Relaxed structures from a DFT study of interstitial Na at the Lomer edge dislocation in Ge (Fd-3m)

They can include metastable forms and reference structures, such as a clean host or a free molecule. Learned potentials proposed many of the starting structures, and made any amorphous part.

The defect in the dipole's cell (Ge560Na, charge -1), relaxed in r2SCAN:
561
Lattice="19.962 -20.1924 -2.0262 19.9653 20.1924 1.9898 0 0 16.0607" pbc="T T T"
Ge 20.06 -18.029 -0.016
Ge 22.162 -16.582 -0.019
Ge 18.19 -16.531 -0.012
Ge 20.499 -12.262 -0.016
Ge 24.509 -12.27 -0.021
Ge 16.592 -12.204 -0.012
Ge 12.659 -12.079 -0.01
Ge 10.643 -10.757 -0.009
Ge 14.665 -10.758 -0.012
Ge 18.566 -10.787 -0.015
Ge 22.51 -10.816 -0.019
Ge 26.577 -10.85 -0.025
Ge 8.647 -6.765 -0.007
Ge 12.646 -6.764 -0.011
Ge 16.526 -6.6 -0.013
Ge 20.402 -6.49 -0.017
Ge 24.43 -6.46 -0.022
Ge 28.548 -6.328 -0.026
Ge 32.666 -6.326 -0.031
Ge 10.645 -5.468 -0.009
Ge 6.781 -5.258 -0.007
Ge 14.512 -5.257 -0.011
Ge 18.365 -5.052 -0.015
Ge 22.344 -5.033 -0.019
Ge 26.397 -4.964 -0.022
Ge 34.818 -4.961 -0.034
Ge 30.607 -4.814 -0.027
Ge 9.402 -1.303 -0.008
Ge 11.895 -1.303 -0.01
Na 30.603 -1.304 -0.033
Ge 5.637 -0.816 -0.004
Ge 15.659 -0.815 -0.014
Ge 1.612 -0.742 -0.001
Ge 19.681 -0.744 -0.018
Ge 23.695 -0.697 -0.019
Ge 37.517 -0.693 -0.037
Ge 27.737 -0.516 -0.027
Ge 33.471 -0.515 -0.028
Ge 19.69 -19.435 1.991
Ge 22.344 -15.15 1.989
Ge 18.37 -15.118 1.997
Ge 20.407 -13.686 1.992
Ge 24.434 -13.734 1.986
Ge 16.525 -13.575 1.996
Ge 10.645 -9.42 1.999
Ge 14.666 -9.417 1.996
Ge 18.566 -9.392 1.993
Ge 22.508 -9.366 1.99
Ge 26.573 -9.351 1.984
Ge 30.608 -9.341 1.98
Ge 8.63 -8.097 2
Ge 12.659 -8.096 1.997
Ge 16.592 -7.972 1.994
Ge 20.498 -7.916 1.992
Ge 24.511 -7.92 1.988
Ge 28.584 -7.836 1.983
Ge 10.648 -4.166 1.999
Ge 6.87 -3.895 2
Ge 14.427 -3.894 1.996
Ge 18.18 -3.635 1.992
Ge 22.152 -3.603 1.988
Ge 26.234 -3.505 1.983
Ge 34.98 -3.501 1.972
Ge 30.605 -3.323 2.04
Ge 8.874 -2.591 1.999
Ge 12.421 -2.592 1.998
Ge 5.189 -2.212 2.003
Ge 16.108 -2.211 1.994
Ge 20.056 -2.146 1.99
Ge 24.057 -2.104 1.992
Ge 37.161 -2.104 1.973
Ge 28.184 -1.964 1.991
Ge 33.026 -1.965 1.987
Ge 8.278 1.976 2.002
Ge 13.018 1.976 1.996
Ge 4.112 2.118 2.008
Ge 17.179 2.119 1.989
Ge 21.187 2.163 1.99
Ge 25.124 2.242 1.999
Ge 36.085 2.242 1.99
Ge 28.827 2.625 2.007
Ge 32.385 2.621 2.003
Ge 10.648 3.245 1.999
Ge 6.307 3.501 2.003
Ge 14.987 3.505 1.994
Ge 19.088 3.615 1.991
Ge 23.055 3.663 1.989
Ge 26.814 3.916 1.986
Ge 34.395 3.917 1.981
Ge 30.607 4.191 1.987
Ge 8.626 7.825 2
Ge 12.668 7.826 1.996
Ge 16.744 7.924 1.992
Ge 20.753 7.933 1.987
Ge 24.66 7.988 1.985
Ge 28.594 8.112 1.983
Ge 10.647 9.334 1.998
Ge 14.678 9.346 1.995
Ge 18.743 9.379 1.989
Ge 22.686 9.407 1.986
Ge 26.586 9.433 1.984
Ge 24.733 13.592 1.984
Ge 16.826 13.737 1.992
Ge 20.855 13.704 1.988
Ge 22.893 15.14 1.986
Ge 18.913 15.162 1.989
Ge 20.057 -18.029 3.998
Ge 22.16 -16.583 3.996
Ge 18.183 -16.538 4.001
Ge 20.5 -12.261 4.001
Ge 24.509 -12.27 3.995
Ge 16.591 -12.204 4.003
Ge 12.659 -12.079 4.006
Ge 10.643 -10.757 4.007
Ge 14.665 -10.758 4.004
Ge 18.566 -10.787 4.001
Ge 22.51 -10.816 3.998
Ge 26.577 -10.849 3.992
Ge 8.647 -6.765 4.008
Ge 12.646 -6.763 4.004
Ge 16.526 -6.6 4.002
Ge 20.404 -6.489 3.998
Ge 24.434 -6.456 3.994
Ge 28.544 -6.328 3.994
Ge 32.67 -6.327 3.989
Ge 10.645 -5.468 4.006
Ge 6.781 -5.257 4.008
Ge 14.512 -5.257 4.004
Ge 18.366 -5.052 4
Ge 22.346 -5.032 3.997
Ge 26.4 -4.955 3.997
Ge 34.816 -4.954 3.985
Ge 30.607 -4.823 4.042
Ge 9.402 -1.303 4.007
Ge 11.895 -1.303 4.005
Ge 5.636 -0.816 4.011
Ge 15.66 -0.815 4.001
Ge 1.608 -0.742 4.015
Ge 19.685 -0.744 3.998
Ge 23.71 -0.691 3.999
Ge 37.504 -0.688 3.981
Ge 27.805 -0.547 3.997
Ge 33.406 -0.545 3.993
Ge 7.866 0.561 4.009
Ge 13.431 0.563 4.003
Ge 3.761 0.702 4.015
Ge 17.533 0.706 3.997
Ge 21.561 0.76 3.997
Ge 25.579 0.835 3.996
Ge 35.634 0.836 3.988
Ge 29.357 1.306 3.994
Ge 31.853 1.307 3.991
Ge 10.648 4.779 4.007
Ge 6.443 4.962 4.012
Ge 14.85 4.963 4.001
Ge 18.906 5.044 3.998
Ge 22.878 5.075 3.997
Ge 26.737 5.276 3.995
Ge 34.476 5.276 3.99
Ge 30.607 5.49 3.995
Ge 8.599 6.311 4.009
Ge 12.695 6.313 4.004
Ge 16.818 6.462 4
Ge 20.843 6.509 3.997
Ge 24.722 6.618 3.993
Ge 28.604 6.782 3.992
Ge 32.609 6.782 3.988
Ge 14.682 10.844 4.003
Ge 18.747 10.829 3.997
Ge 22.69 10.802 3.994
Ge 26.59 10.774 3.992
Ge 24.663 12.22 3.992
Ge 16.744 12.275 4
Ge 20.757 12.278 3.995
Ge 12.67 12.358 4.005
Ge 19.106 16.593 3.998
Ge 23.082 16.557 3.994
Ge 21.205 18.046 3.996
Ge 19.687 -19.436 6.005
Ge 22.343 -15.151 6.004
Ge 18.367 -15.122 6.008
Ge 20.404 -13.689 6.006
Ge 24.433 -13.735 6.001
Ge 16.522 -13.578 6.009
Ge 10.645 -9.419 6.014
Ge 14.666 -9.415 6.01
Ge 18.566 -9.391 6.008
Ge 22.51 -9.364 6.005
Ge 26.573 -9.351 6.001
Ge 30.608 -9.337 5.995
Ge 8.63 -8.096 6.015
Ge 12.659 -8.095 6.012
Ge 16.593 -7.971 6.01
Ge 20.498 -7.916 6.007
Ge 24.512 -7.918 6.003
Ge 28.582 -7.833 6.004
Ge 10.647 -4.165 6.014
Ge 6.869 -3.895 6.015
Ge 14.428 -3.894 6.011
Ge 18.183 -3.635 6.007
Ge 22.16 -3.601 6.003
Ge 26.26 -3.495 6.002
Ge 34.955 -3.492 5.992
Ge 30.606 -3.233 6.005
Ge 8.873 -2.591 6.014
Ge 12.421 -2.593 6.013
Ge 5.188 -2.213 6.018
Ge 16.109 -2.211 6.009
Ge 20.06 -2.147 6.005
Ge 24.069 -2.105 6.005
Ge 37.148 -2.105 5.987
Ge 28.227 -1.966 5.999
Ge 32.984 -1.967 5.994
Ge 8.278 1.976 6.017
Ge 13.018 1.976 6.011
Ge 4.111 2.118 6.023
Ge 17.181 2.118 6.005
Ge 21.19 2.162 6.004
Ge 25.134 2.229 6.002
Ge 36.076 2.231 5.995
Ge 28.83 2.605 5.998
Ge 32.382 2.604 5.995
Ge 10.648 3.245 6.014
Ge 6.306 3.501 6.018
Ge 14.987 3.504 6.009
Ge 19.091 3.613 6.005
Ge 23.063 3.655 6.002
Ge 26.822 3.905 5.997
Ge 34.388 3.906 5.993
Ge 30.606 4.176 5.995
Ge 8.626 7.825 6.016
Ge 12.668 7.827 6.012
Ge 16.744 7.924 6.007
Ge 20.752 7.933 6.003
Ge 24.66 7.989 6.001
Ge 28.593 8.113 6
Ge 10.647 9.335 6.015
Ge 14.677 9.346 6.011
Ge 18.743 9.379 6.005
Ge 22.686 9.407 6.002
Ge 26.586 9.434 6
Ge 24.733 13.593 5.999
Ge 16.823 13.741 6.008
Ge 20.854 13.705 6.003
Ge 22.893 15.141 6.001
Ge 18.912 15.162 6.005
Ge 20.057 -18.03 8.012
Ge 22.16 -16.583 8.01
Ge 18.183 -16.539 8.013
Ge 20.5 -12.261 8.013
Ge 24.508 -12.272 8.009
Ge 16.591 -12.204 8.015
Ge 12.659 -12.079 8.017
Ge 26.575 -10.852 8.006
Ge 10.643 -10.757 8.02
Ge 14.665 -10.758 8.017
Ge 18.566 -10.787 8.015
Ge 22.51 -10.815 8.011
Ge 8.647 -6.765 8.023
Ge 12.646 -6.763 8.019
Ge 16.526 -6.599 8.017
Ge 20.404 -6.489 8.013
Ge 24.435 -6.454 8.009
Ge 28.557 -6.311 8.005
Ge 32.658 -6.31 7.999
Ge 10.645 -5.467 8.022
Ge 6.781 -5.257 8.023
Ge 14.512 -5.257 8.019
Ge 18.366 -5.052 8.015
Ge 22.347 -5.032 8.011
Ge 26.403 -4.956 8.008
Ge 34.813 -4.955 7.997
Ge 30.607 -4.778 8.002
Ge 9.401 -1.304 8.022
Ge 11.895 -1.303 8.021
Ge 5.635 -0.816 8.026
Ge 15.661 -0.815 8.016
Ge 1.605 -0.742 8.029
Ge 19.687 -0.744 8.012
Ge 23.714 -0.692 8.011
Ge 37.499 -0.688 7.994
Ge 27.817 -0.551 8.004
Ge 33.393 -0.549 8
Ge 7.865 0.561 8.024
Ge 13.431 0.563 8.018
Ge 3.76 0.702 8.029
Ge 17.535 0.705 8.012
Ge 21.564 0.759 8.011
Ge 25.587 0.831 8.007
Ge 35.625 0.831 7.998
Ge 29.358 1.311 8.003
Ge 31.852 1.312 8.001
Ge 10.648 4.778 8.022
Ge 6.442 4.962 8.026
Ge 14.851 4.963 8.016
Ge 18.908 5.043 8.012
Ge 22.882 5.071 8.008
Ge 26.74 5.27 8.005
Ge 34.473 5.27 8
Ge 30.608 5.481 8.003
Ge 8.599 6.311 8.024
Ge 12.695 6.313 8.019
Ge 16.819 6.461 8.015
Ge 20.845 6.506 8.01
Ge 24.726 6.614 8.007
Ge 28.606 6.776 8.005
Ge 32.607 6.778 8.001
Ge 14.682 10.844 8.02
Ge 18.745 10.831 8.012
Ge 22.689 10.803 8.008
Ge 26.589 10.776 8.007
Ge 24.662 12.221 8.007
Ge 16.743 12.277 8.015
Ge 20.757 12.279 8.01
Ge 12.672 12.36 8.025
Ge 19.099 16.595 8.013
Ge 23.079 16.558 8.009
Ge 21.201 18.044 8.011
Ge 19.69 -19.435 10.019
Ge 22.343 -15.151 10.018
Ge 18.369 -15.119 10.019
Ge 20.406 -13.687 10.019
Ge 24.433 -13.735 10.016
Ge 16.525 -13.575 10.023
Ge 10.645 -9.42 10.028
Ge 14.666 -9.417 10.025
Ge 18.566 -9.392 10.023
Ge 22.509 -9.365 10.019
Ge 26.573 -9.35 10.011
Ge 30.608 -9.337 10.009
Ge 8.63 -8.097 10.03
Ge 12.659 -8.096 10.027
Ge 16.592 -7.972 10.024
Ge 20.498 -7.916 10.021
Ge 24.512 -7.918 10.016
Ge 28.582 -7.833 10.006
Ge 10.648 -4.165 10.029
Ge 6.869 -3.895 10.031
Ge 14.428 -3.894 10.027
Ge 18.183 -3.635 10.022
Ge 22.16 -3.601 10.018
Ge 26.26 -3.495 10.013
Ge 34.954 -3.492 10.003
Ge 30.606 -3.234 10
Ge 8.873 -2.591 10.029
Ge 12.422 -2.593 10.028
Ge 5.188 -2.213 10.033
Ge 16.109 -2.211 10.024
Ge 20.06 -2.147 10.02
Ge 24.069 -2.105 10.018
Ge 37.147 -2.105 10
Ge 28.228 -1.967 10.01
Ge 32.983 -1.967 10.004
Ge 8.278 1.976 10.032
Ge 13.018 1.976 10.025
Ge 4.111 2.117 10.037
Ge 17.181 2.118 10.019
Ge 21.19 2.162 10.017
Ge 25.135 2.229 10.011
Ge 36.075 2.23 10.003
Ge 28.83 2.605 10.009
Ge 32.381 2.604 10.006
Ge 10.648 3.244 10.029
Ge 6.306 3.501 10.033
Ge 14.987 3.504 10.024
Ge 19.091 3.613 10.02
Ge 23.063 3.654 10.015
Ge 26.821 3.906 10.012
Ge 34.388 3.907 10.008
Ge 30.606 4.177 10.01
Ge 8.626 7.826 10.03
Ge 12.668 7.827 10.027
Ge 16.746 7.923 10.022
Ge 20.752 7.934 10.015
Ge 24.66 7.989 10.013
Ge 28.593 8.112 10.01
Ge 10.647 9.336 10.028
Ge 14.679 9.343 10.025
Ge 18.743 9.379 10.018
Ge 22.686 9.407 10.015
Ge 26.586 9.433 10.013
Ge 24.733 13.593 10.015
Ge 16.822 13.742 10.023
Ge 20.854 13.706 10.018
Ge 22.892 15.141 10.016
Ge 18.911 15.162 10.02
Ge 20.06 -18.029 12.026
Ge 22.161 -16.582 12.025
Ge 18.19 -16.531 12.027
Ge 20.499 -12.262 12.028
Ge 24.509 -12.27 12.023
Ge 16.591 -12.204 12.031
Ge 12.659 -12.079 12.033
Ge 10.643 -10.757 12.036
Ge 14.665 -10.758 12.033
Ge 18.566 -10.787 12.03
Ge 22.509 -10.817 12.026
Ge 26.576 -10.849 12.02
Ge 8.647 -6.765 12.038
Ge 12.646 -6.763 12.034
Ge 16.526 -6.6 12.032
Ge 20.403 -6.49 12.028
Ge 24.434 -6.456 12.023
Ge 28.546 -6.328 12.015
Ge 32.669 -6.327 12.01
Ge 10.645 -5.468 12.036
Ge 6.781 -5.258 12.038
Ge 14.512 -5.257 12.034
Ge 18.366 -5.052 12.03
Ge 22.346 -5.033 12.025
Ge 26.4 -4.956 12.019
Ge 34.816 -4.956 12.007
Ge 30.607 -4.822 11.964
Ge 9.402 -1.304 12.037
Ge 11.895 -1.303 12.036
Ge 5.636 -0.816 12.041
Ge 15.66 -0.815 12.031
Ge 1.607 -0.742 12.044
Ge 19.685 -0.744 12.027
Ge 23.71 -0.692 12.024
Ge 37.502 -0.688 12.007
Ge 27.805 -0.548 12.011
Ge 33.404 -0.545 12.006
Ge 7.866 0.561 12.039
Ge 13.43 0.563 12.033
Ge 3.761 0.702 12.044
Ge 17.534 0.706 12.027
Ge 21.56 0.76 12.025
Ge 25.579 0.835 12.018
Ge 35.632 0.835 12.008
Ge 29.357 1.306 12.013
Ge 31.853 1.308 12.01
Ge 10.648 4.778 12.036
Ge 6.443 4.962 12.041
Ge 14.85 4.963 12.031
Ge 18.907 5.044 12.026
Ge 22.878 5.075 12.018
Ge 26.737 5.276 12.016
Ge 34.476 5.276 12.011
Ge 30.607 5.49 12.011
Ge 8.599 6.311 12.038
Ge 12.695 6.313 12.034
Ge 16.819 6.461 12.03
Ge 20.843 6.509 12.023
Ge 24.722 6.618 12.02
Ge 28.604 6.781 12.018
Ge 32.609 6.782 12.014
Ge 14.682 10.844 12.03
Ge 18.747 10.829 12.026
Ge 22.69 10.802 12.023
Ge 26.59 10.774 12.021
Ge 24.663 12.22 12.022
Ge 16.744 12.276 12.028
Ge 20.757 12.278 12.024
Ge 12.672 12.36 12.028
Ge 19.098 16.595 12.028
Ge 23.079 16.558 12.025
Ge 21.2 18.045 12.026
Ge 19.696 -19.433 14.035
Ge 22.344 -15.151 14.034
Ge 18.368 -15.119 14.038
Ge 20.406 -13.687 14.036
Ge 24.434 -13.734 14.031
Ge 16.525 -13.575 14.04
Ge 10.645 -9.42 14.044
Ge 14.666 -9.417 14.041
Ge 18.566 -9.392 14.038
Ge 22.508 -9.366 14.034
Ge 26.574 -9.351 14.028
Ge 30.608 -9.34 14.025
Ge 8.63 -8.097 14.046
Ge 12.659 -8.096 14.042
Ge 16.592 -7.972 14.04
Ge 20.498 -7.916 14.036
Ge 24.511 -7.92 14.03
Ge 28.584 -7.835 14.026
Ge 10.648 -4.166 14.044
Ge 6.87 -3.895 14.046
Ge 14.427 -3.894 14.042
Ge 18.18 -3.636 14.037
Ge 22.152 -3.604 14.033
Ge 26.234 -3.507 14.033
Ge 34.978 -3.503 14.021
Ge 30.607 -3.323 13.968
Ge 8.874 -2.591 14.045
Ge 12.421 -2.593 14.043
Ge 5.189 -2.212 14.048
Ge 16.107 -2.211 14.039
Ge 20.055 -2.146 14.035
Ge 24.056 -2.104 14.032
Ge 37.159 -2.104 14.014
Ge 28.186 -1.966 14.017
Ge 33.024 -1.966 14.012
Ge 8.279 1.976 14.047
Ge 13.018 1.976 14.041
Ge 17.18 2.119 14.034
Ge 21.187 2.163 14.032
Ge 25.124 2.242 14.015
Ge 36.085 2.242 14.007
Ge 28.827 2.624 14.001
Ge 32.385 2.621 14
Ge 10.648 3.245 14.044
Ge 6.307 3.501 14.048
Ge 14.987 3.504 14.039
Ge 19.089 3.615 14.035
Ge 23.055 3.663 14.027
Ge 26.814 3.916 14.025
Ge 34.395 3.917 14.021
Ge 30.606 4.19 14.021
Ge 8.626 7.825 14.045
Ge 12.668 7.827 14.041
Ge 16.745 7.924 14.036
Ge 20.753 7.932 14.031
Ge 24.66 7.988 14.029
Ge 28.594 8.111 14.027
Ge 10.647 9.335 14.042
Ge 14.678 9.345 14.039
Ge 18.743 9.378 14.034
Ge 22.686 9.407 14.031
Ge 26.587 9.433 14.029
Ge 24.733 13.592 14.029
Ge 16.823 13.74 14.036
Ge 20.855 13.705 14.033
Ge 22.893 15.14 14.031
Ge 18.912 15.162 14.034
Ge 4.112 2.118 14.052
Ge 13.43 0.563 16.049
Ge 17.531 0.707 16.042
Ge 21.554 0.763 16.041
Ge 25.53 0.869 16.037
Ge 35.679 0.867 16.029
Ge 29.319 1.372 16.035
Ge 31.888 1.37 16.032
Ge 14.85 4.963 16.046
Ge 18.907 5.044 16.042
Ge 22.88 5.074 16.038
Ge 26.738 5.275 16.036
Ge 34.476 5.276 16.031
Ge 30.609 5.486 16.034
Ge 12.695 6.313 16.049
Ge 16.818 6.462 16.045
Ge 20.844 6.508 16.04
Ge 24.723 6.617 16.037
Ge 28.606 6.78 16.035
Ge 32.609 6.782 16.032
Ge 14.682 10.844 16.047
Ge 18.747 10.829 16.042
Ge 22.689 10.802 16.038
Ge 26.589 10.774 16.037
Ge 24.663 12.22 16.037
Ge 16.744 12.275 16.043
Ge 20.757 12.278 16.04
Ge 12.671 12.358 16.047
Ge 19.105 16.593 16.043
Ge 23.081 16.557 16.039
Ge 21.205 18.045 16.041
Ge 7.867 0.562 16.055
Ge 3.763 0.703 16.06
Ge 10.648 4.779 16.052
Ge 6.442 4.962 16.057
Ge 8.599 6.311 16.054
